Computed values

We ran revPBE on TaN in No. 189 (remark: doubtful: it includes the strain energy of another functional's geometry) and found that its ΔE_f is -1.0 eV per atom. Measurements on TaN (phase not stated) find a formation enthalpy of -252.3 kJ/mol (298 K).
When Sn₂CGe in No. 156 is calculated with GGA-PBEsol (remark: doubtful: it includes the strain energy of another functional's geometry), the ΔE_f is 0.7 eV per atom.